Simulation summary

Within rev-vdW-DF2, AlCl3/(2×1)-O/W(110) with half a monolayer of threefold-site O (coverage 0.88 per nm², reacted: split into AlCl2 (on O) and Cl (on W), 1 Al-Cl bond opened) (remark: not checked against measurements; counts from the monomer, though the vapour can be largely dimers; other products may be lower) is found to have a reactive adsorption energy E_ads vs. gas-phase adsorbate (more negative = stronger binding) of -2.22 eV. Within rev-vdW-DF2, HCOOH on unpassivated, bare Rh(111) (coverage 1.01 per nm², reacted: split into CHO2 (on Rh) and H (on Rh), 1 C-H bond opened) (remark: the same calculation in r2SCAN+rVV10 missed its lab check; other products may be lower) is found to have a reactive adsorption energy E_ads vs. gas-phase adsorbate (more negative = stronger binding) of -1.21 eV.